{"formula": "N-on-O substitutional defect near the amorphous HfO2/amorphous In3GaZn2O8 heterointerface", "case": "0.5 Å into the amorphous HfO2 from interface 1, at a site bonded to 2 Hf + 1 In + 1 Zn", "xc": "HSE06", "remark": "one site in one model; a metastable level; includes a wider rearrangement of the stack; not converged with the cell's size; this method missed its lab check", "energy from the +2/+1 transition level up to the amorphous HfO2 CBM [eV]": 3.80}